Computed values

With DFT (r2SCAN), we obtain for LiCoUS3 (P21/m) a m*_DOS (electrons) of 9.3 m_0, a conduction-band effective DOS at 300 K of 7.1e+20 per cm³, a spacing of the two lowest conduction bands in the spin channel of the CBM of 0.20 eV, a hole mass of 5.7 m_0, a m_dh* of 6.3 m_0 and an effective DOS N_v (T = 300 K) of 4e+20 per cm³.
Calculations on AgGeTe3 (Cc) with r2SCAN+rVV10 yield a m*_DOS (electrons) of 1.1 m_0, a conduction-band effective DOS at 300 K of 3.1e+19 per cm³, an energy of the next conduction band above the lowest one of 0.01 eV, a hole mass of 1.6 m_0, a m_dh* of 3.1 m_0 and an effective DOS N_v (T = 300 K) of 1.3e+20 per cm³.
Calculations on C12H15ClO3S (C2) with r2SCAN+rVV10 yield a m*_DOS (electrons) of 2.6 m_0, a conduction-band effective DOS at 300 K of 1.1e+20 per cm³, an energy of the next conduction band above the lowest one of 0.35 eV, a hole mass of 5.8 m_0, a m_dh* of 4.8 m_0 and an effective DOS N_v (T = 300 K) of 2.7e+20 per cm³.
Calculations on Na2CoU2(C2O4)6·4H2O (P-1) with r2SCAN+U yield a m*_DOS (electrons) of 13 m_0, a conduction-band effective DOS at 300 K of 1.1e+21 per cm³, a spacing of the two lowest conduction bands in the spin channel of the CBM of 0.00 eV, an energy of the opposite-spin conduction band minimum above the CBM of 0.81 eV, a hole mass of 16 m_0 and a m_dh* of 7.1 m_0.
Calculations on CuTa2O6 (Pmmm) with DFT (r2SCAN) yield a m*_DOS (electrons) of 1.5 m_0, a conduction-band effective DOS at 300 K of 4.4e+19 per cm³, a spacing of the two lowest conduction bands in the spin channel of the CBM of 0.24 eV, an energy of the opposite-spin conduction band minimum above the CBM of 0.08 eV, a hole mass of 3.4 m_0 and a m_dh* of 1.9 m_0.
Calculations on strontium tantalum oxynitride (Cc) with DFT (r2SCAN) yield a m*_DOS (electrons) of 1.3 m_0, a conduction-band effective DOS at 300 K of 3.7e+19 per cm³, an energy of the next conduction band above the lowest one of 0.04 eV, a hole mass of 1.0 m_0, a m_dh* of 3.5 m_0 and an effective DOS N_v (T = 300 K) of 1.6e+20 per cm³.
With r2SCAN+rVV10, we obtain for tribarium diphosphide (Ia-3) a m*_DOS (electrons) of 0.33 m_0, a conduction-band effective DOS at 300 K of 4.8e+18 per cm³, an energy of the next conduction band above the lowest one of 0.31 eV, a hole mass of 5.1 m_0, a m_dh* of 7.8 m_0 and an effective DOS N_v (T = 300 K) of 5.5e+20 per cm³.
Calculations on C18H16Cl2N4O2S2 (P-1) with r2SCAN+rVV10 yield a m*_DOS (electrons) of 4.4 m_0, a conduction-band effective DOS at 300 K of 2.3e+20 per cm³, an energy of the next conduction band above the lowest one of 0.30 eV, a hole mass of 7.5 m_0, a m_dh* of 8.4 m_0 and an effective DOS N_v (T = 300 K) of 6.1e+20 per cm³.
With DFT (r2SCAN), we obtain for GdTbAg2S4 (Cmm2) a m*_DOS (electrons) of 0.46 m_0, a conduction-band effective DOS at 300 K of 8e+18 per cm³, a spacing of the two lowest conduction bands in the spin channel of the CBM of 0.22 eV, a hole mass of 0.74 m_0, a m_dh* of 0.72 m_0 and an effective DOS N_v (T = 300 K) of 1.5e+19 per cm³.
With r2SCAN+rVV10, we obtain for Tl3NdBi2S6 (C2/m) a m*_DOS (electrons) of 0.27 m_0, a conduction-band effective DOS at 300 K of 3.6e+18 per cm³, an energy of the next conduction band above the lowest one of 0.92 eV, a hole mass of 0.98 m_0, a m_dh* of 1.0 m_0 and an effective DOS N_v (T = 300 K) of 2.6e+19 per cm³.
Calculations on C2H2Cu3I2N3 (P2/c) with r2SCAN+rVV10 yield a m*_DOS (electrons) of 3.3 m_0, a conduction-band effective DOS at 300 K of 1.5e+20 per cm³, an energy of the next conduction band above the lowest one of 0.00 eV, a hole mass of 1.4 m_0, a m_dh* of 4.4 m_0 and an effective DOS N_v (T = 300 K) of 2.3e+20 per cm³.
With DFT (r2SCAN), we obtain for CsVO2(SeO3) (P21) a m*_DOS (electrons) of 9.8 m_0, a conduction-band effective DOS at 300 K of 7.6e+20 per cm³, an energy of the next conduction band above the lowest one of 0.00 eV, a hole mass of 21 m_0, a m_dh* of 10 m_0 and an effective DOS N_v (T = 300 K) of 8.1e+20 per cm³.